Computed values

* triclinic NbSe2Cl2 in P-1, #2, sheet, 1-layer: r2SCAN+D3(BJ) calculated band-gap energy 1.39 eV
* orthorhombic AuGaTe2 (gold gallium telluride) in Ibam, #72, sheet, 2-layer stack: r2SCAN+D3(BJ) electron affinity (EA) 4.49 eV
* rhombohedral NaScTi2O6 (sodium scandium titanium oxide) in R3, #146: DSH calculated band-gap energy 5.83 eV
* indium(I) selenide (In2Se), (001) film, approx. thickness 9 Å, Tl instead of the outermost In: HSE12s D(E) averaged from about 0.2 eV below to about 0.2 eV above EF 0.187 states/eV per atom